Computed values

At the DFT-r2SCAN level, Mo substituting for Fe (site 2 of 5) in intermetallic Fe5Ni3 in No. 160 (20% Mo) shows a density of states within about 0.4 eV of the Fermi energy of 0.911 states/eV per atom, a spin polarization near the Fermi level of -51.07 %, a M_tot per cell of 13.15 Bohr magnetons and a largest local magnetic moment (spin contribution) of 2.986 Bohr magnetons. According to WC, Pt substituting for Ge in Heusler FeCo2Ge in No. 225 (25% Pt) has a density of states within about 0.4 eV of the Fermi energy of 0.710 states/eV per atom, a spin polarization near the Fermi level of -37.19 %, a M_tot per cell of 21.19 Bohr magnetons and a largest local magnetic moment (spin contribution) of 2.848 Bohr magnetons. At the DFT-HSE06 level, a neutral Sc interstitial in Sc4BiSb2 (scandium bismuth antimonide) in No. 122 (28-atom cell) shows a density of states within about 0.4 eV of the Fermi energy of 0.797 states/eV per atom. According to DFT-r2SCAN, In substituting for Al (site 2 of 4) in NiCu5Al4 in P3m1 (25% In) (remark: doubtful) has a M_tot per cell of 0.495 Bohr magnetons and a largest local magnetic moment (spin contribution) of 0.524 Bohr magnetons. According to SevenNet-l3i5 (machine-learned potential), intermetallic RuCo3Ni2Cu2 in No. 2 has a bulk modulus of 222 GPa. At the SCAN+rVV10 level, AsP3 in R3 shows a calculated largest eigenvalue gap in the neighborhood of the Fermi level of 1.368 eV and a calculated ε(lowest unoccupied) − ε(highest occupied) of 1.368 eV. According to DFT-r2SCAN, a neutral Na vacancy in CsNaSe (cesium sodium selenide) in No. 129 (24-atom cell) has a calculated largest eigenvalue gap in the neighborhood of the Fermi level of 2.698 eV and a calculated ε(lowest unoccupied) − ε(highest occupied) of 0.000 eV. According to AM05, intermetallic MgY2Sn9 in No. 123 has a density of states within about 0.4 eV of the Fermi energy of 0.481 states/eV per atom. At the DFT-r2SCAN level, intermetallic CoPtNi2Al2 in No. 99 shows an a of 2.851 Å and a unit-cell parameter c of 8.991 Å. At the vdW-DF2 level, ordered La4AlSbSe0.5S1.5 in No. 12 (remark: doubtful: it includes the strain energy of another functional's geometry) shows a mixing enthalpy with respect to P2/m La4AlSbSe2 and P2/m La4AlSbS2 of 0.082 meV/atom. According to DFT-PBEsol, Ba2LaRuS3O3 in No. 42 has a mean atomic volume of 20.2 Å³ per atom. According to r2SCAN+rVV10, Bi substituting for Fe in double perovskite Ba2FeWO6 in No. 225 (1 in 4) (remark: doubtful: the run may have ended in a false, metastable or unconverged electronic or spin state) has a substitution energy E_sub of 3.41 eV. At the PET-OMat-S (machine-learned potential) level, intermetallic Zr2Rh2In in No. 127 shows a mean atomic volume of 19.0 Å³ per atom. According to DFT-PBEsol, Mn substituting for Mg in Mg3Ru3Ga2B in P31m (1 in 9) has a substitution energy E_sub of -0.01 eV. At the WC level, ordered Cs0.4Na0.2Li0.4Br in No. 12 (remark: doubtful: it includes the strain energy of another functional's geometry) shows a formation energy from the elements of -1.77 eV per atom. According to HLE17, SrVCoP2 in I-4m2 has a density of states within about 0.2 eV of the Fermi energy of 0.491 states/eV per atom, a spin polarization near the Fermi level of -32.12 % and a largest local magnetic moment (spin contribution) of 1.897 Bohr magnetons.